First-principles data

ωB97M-V/SMD//B3LYP-D4 run on the third transition state in the aqueous cleavage of the Ge-Sn bond of GeF3-SnH3 (a cluster model of GeSn) by HF, 3 further explicit waters, etchant at 1 mol/L, associative path; at this point: Ge-Sn breaks finished: Wiberg bond index (WBI) for the Ge-Sn bond to the departing group = 0.08, IAO charge on the central Ge atom = 1.93 e, IAO atomic charge on the departing Sn atom = -0.08 e
ωB97M-V/SMD//B3LYP-D4 run on first Ge-Sn hydrolysis transition state (GeSn cluster model GeF3-SnH3, aqueous), 3 further explicit waters, in pure water, associative path; at this point: 2 Ge-O bonds form finished: Wiberg bond index (WBI) for the Ge-Sn bond to the departing group = 0.85, IAO charge on the central Ge atom = 1.33 e, IAO atomic charge on the departing Sn atom = 0.62 e
ωB97M-V/SMD//B3LYP-D4 run on third transition state in the aqueous cleavage of the Ge-Sn bond of GeF3-SnH3 (a cluster model of GeSn) by F⁻, 3 further explicit waters, etchant at 1 mol/L, associative path; at this point: Ge-Sn breaks finished: Wiberg bond index (WBI) for the Ge-Sn bond to the departing group = 0.05, IAO charge on the central Ge atom = 1.93 e, IAO atomic charge on the departing Sn atom = -0.16 e
ωB97M-V/SMD//B3LYP-D4 run on second transition state for Ge–Sn bond cleavage by aqueous F⁻ in the GeSn cluster model GeF3-SnH3, 3 further explicit waters, etchant at 1 mol/L, associative path; at this point: Ge-O forms finished: Wiberg bond index (WBI) for the Ge-Sn bond to the departing group = 0.87, IAO charge on the central Ge atom = 1.39 e, IAO atomic charge on the departing Sn atom = 0.55 e, Wiberg bond index (WBI) for the incipient Ge–O bond = 0.11
ωB97M-V/SMD//B3LYP-D4 run on the intermediate in the aqueous cleavage of the Ge-Sn bond of GeH3-SnH3 (a cluster model of GeSn) by HF, 3 further explicit waters, etchant at 1 mol/L, direct path with no adduct; at this point: with the bond broken and a new group on the center finished: Wiberg bond index (WBI) for the Ge-Sn bond to the departing group = 0.14, IAO charge on the central Ge atom = 0.69 e, IAO atomic charge on the departing Sn atom = 0.11 e, Wiberg bond order (WBO) of the new germanium–fluorine bond = 0.33
ωB97M-V/SMD//B3LYP-D4 run on the second transition state in the aqueous oxidation of the Ge-Sn bond of GeF3-SnH3 (a cluster model of GeSn) by H2O2, 3 further explicit waters, etchant at 1 mol/L, multistep oxidation; at this point: Ge-O forms and Sn-O breaks finished: Wiberg bond index (WBI) for the Ge-Sn bond to the departing group = 0.80, IAO charge on the central Ge atom = 1.35 e, IAO atomic charge on the departing Sn atom = 0.67 e, Wiberg bond index (WBI) for the incipient Ge–O bond = 0.12
ωB97M-V/SMD//B3LYP-D4 run on TS1 structure on the aqueous-phase pathway for Ge–Sn scission of GeH3-SnH3 (a molecular model of GeSn) by the OH⁻ anion, 3 further explicit waters, etchant at 1 mol/L, direct path with no adduct; at this point: Ge-O forms and Ge-Sn breaks finished: Wiberg bond index (WBI) for the Ge-Sn bond to the departing group = 0.77, IAO charge on the central Ge atom = 0.43 e, IAO atomic charge on the departing Sn atom = 0.26 e, Wiberg bond index (WBI) for the incipient Ge–O bond = 0.28